First-principles data

Calculations on the (001) surface of ZnSnO3 [C2/m] (7.7 Å film) with SevenNet-0+D3(BJ) (machine-learned potential) yield a surface formation energy of 1.03 J m⁻².
With PET-OMAD-S (machine-learned potential), we obtain for an AlGaN2(11-20) slab [P3m1] (9.5 Å thin film) a surface formation energy of 2.08 J m⁻².
Calculations on the (110) surface of LiSi2N3 [Cmc21] (13.8 Å film) with GGA-PBEsol yield a surface formation energy of 1.81 J m⁻².
With MACE-MPA-0+D3(BJ) (machine-learned potential), we obtain for a CaMgO2(10-10) slab [R-3m] (4.6 Å thin film) a surface formation energy of 2.01 J m⁻².
With SevenNet-0 (machine-learned potential), we obtain for an AlGaIn3P5(010) slab [Imm2] (8.1 Å thin film) a surface formation energy of 0.59 J m⁻².
With GGA-PBE, we obtain for an AlInS3(10-10) slab [R-3] (7.3 Å thin film) a surface formation energy of 0.17 J m⁻².
With SevenNet-0 (machine-learned potential), we obtain for the (001) surface of ordoñezite (O6Sb2Zn) (14.0 Å thin film) a surface formation energy of 1.74 J m⁻².
With GGA-PBEsol, we obtain for a CSi7(11-20) slab [R3m] (9.1 Å thin film) a surface formation energy of 1.08 J m⁻².
With GGA-PBEsol, we obtain for an InN5Y4(010) slab [Immm] (7.3 Å thin film) a surface formation energy of 1.08 J m⁻².
Calculations on a CoNiSi4(11-20) slab [R-3m] (3.8 Å thin film) with SevenNet-l3i5 (machine-learned potential) yield a surface formation energy of 1.51 J m⁻².
With rigid-ion Morse (force field), we obtain for an O3SiZn(100) slab [C2/m] (5.9 Å thin film) (remark: doubtful: this method may have relaxed the cell to another structure than the given one) a surface formation energy of 0.62 J m⁻².
With MACE-MPA-0 (machine-learned potential), we obtain for an O5Ta2(010) slab [Pmmn] (6.5 Å thin film) a surface formation energy of 0.70 J m⁻².
With vdW-DF-cx, we obtain for the (010) surface of Ba3Al2Si2 [Immm] (7.7 Å film) (remark: doubtful: it includes the strain energy of another functional's geometry) a surface formation energy of 1.06 J m⁻².
With LDA, we obtain for a GePt2Si(010) slab [P2_1/m] (5.5 Å thin film) (remark: doubtful: it includes the strain energy of another functional's geometry) a surface formation energy of 1.77 J m⁻².
With r²SCAN, we obtain for a ClHK2(11-20) slab [R-3m] (4.3 Å thin film) (remark: doubtful: it includes the strain energy of another functional's geometry) a surface formation energy of 0.25 J m⁻².
Calculations on the (10-10) surface of wurtzite GaN [P63mc] (8.3 Å film) with GGA-PBE (remark: doubtful: it includes the strain energy of another functional's geometry) yield a surface formation energy of 1.78 J m⁻².
With MACE-MPA-0 (machine-learned potential), we obtain for the (11-20) surface of Ga2PSb [P3m1] (6.2 Å film) a surface formation energy of 0.39 J m⁻².
With LDA, we obtain for a GeS4Sc2(100) slab [I-4m2] (7.8 Å thin film) a surface formation energy of 0.56 J m⁻².
With r²SCAN, we obtain for a Hf3Si2(100) slab [P4/mbm] (3.5 Å thin film) a surface formation energy of 2.56 J m⁻².
Calculations on a CNbTaTe(100) slab [Imm2] (4.8 Å thin film) with vdW-DF-cx (remark: doubtful: it includes the strain energy of another functional's geometry) yield a surface formation energy of 1.49 J m⁻².
Calculations on a MoW5(010) slab [Cmmm] (4.5 Å thin film) with PET-OMAD-S (machine-learned potential) yield a surface formation energy of 3.27 J m⁻².
Calculations on a hcp Zn(11-20) slab [P6_3/mmc] (9.2 Å thin film) with LDA (remark: doubtful: it includes the strain energy of another functional's geometry) yield a surface formation energy of 1.45 J m⁻². As measured, Zn (P63/mmc) has a mean surface energy of 0.83 J/m² (solid at melting point).
Calculations on a γ-NOTa(110) slab (7.4 Å thin film) with LDA (remark: doubtful: it includes the strain energy of another functional's geometry) yield a surface formation energy of 1.14 J m⁻².
Calculations on an InN4ScY2(100) slab [I4/mmm] (7.2 Å thin film) with r2SCAN+SOC (remark: doubtful: it includes the strain energy of another functional's geometry) yield a surface formation energy of 1.06 J m⁻².
With PW91, we obtain for a Cu3In2O6Sc(010) slab [C2/m] (9.8 Å thin film) (remark: doubtful: it includes the strain energy of another functional's geometry) a surface formation energy of 0.93 J m⁻².
Calculations on a body-centered cubic Mo(111) slab (3.6 Å thin film) with GGA-PBE yield a surface formation energy of 3.00 J m⁻². When Mo (Im-3m) is measured, the mean surface energy is 1.96 J/m² (solid-vapor, at the melting point).
Calculations on the (111) surface of NiAs2 [Fm-3m] (6.7 Å film) with MACE-MPA-0 (machine-learned potential) yield a surface formation energy of 0.34 J m⁻².
Calculations on the (001) surface of galena (PbS) [Fm-3m] (14.7 Å film) with LAK (remark: doubtful: it includes the strain energy of another functional's geometry) yield a surface formation energy of 0.23 J m⁻².
With GGA-PBEsol, we obtain for a face-centered cubic Au(110) slab (17.3 Å thin film) a surface formation energy of 1.23 J m⁻². Measurements on Au (Fm-3m) find a mean surface energy of 1.39 J/m² (polycrystal).
Calculations on a ClIn(001) slab [Cmcm] (11.2 Å thin film) with GGA-PBE (remark: doubtful: it includes the strain energy of another functional's geometry) yield a surface formation energy of 0.11 J m⁻².
Calculations on the (100) surface of La3Sc [Imm2] (7.2 Å film) with r²SCAN (remark: doubtful: it includes the strain energy of another functional's geometry) yield a surface formation energy of 0.80 J m⁻².
Calculations on a N6NbTi5(100) slab [C2/m] (13.5 Å thin film) with r²SCAN (remark: doubtful: it includes the strain energy of another functional's geometry) yield a surface formation energy of 2.84 J m⁻².